pristine Ru(0001) compared to a-SiO2 with a surface OH density of 4.1 per nm², initial uptake of tricarbonyl(1,3-cyclohexadiene)ruthenium after the inhibitor butylphosphonic acid (100 Pa; a full layer wherever it stays), precursor partial pressure 10 Pa by transition-state theory on optB88-vdW//r2SCAN+rVV10 (no better than guessing on published processes) (remark: r2SCAN+rVV10 missed its lab check on sticking probabilities; first steps on ideal surfaces, not a film's selectivity; one patch of a glass that a learned potential made; the slab has a lower form; this approach missed its lab check on selectivity; uptake on Ru(0001) is rough; uptake on SiO2 is rough) → log10[uptake rate on Ru(0001) / uptake rate on SiO2] at 150 °C -56.7, log10[uptake rate on Ru(0001) / uptake rate on SiO2] at 250 °C -46.6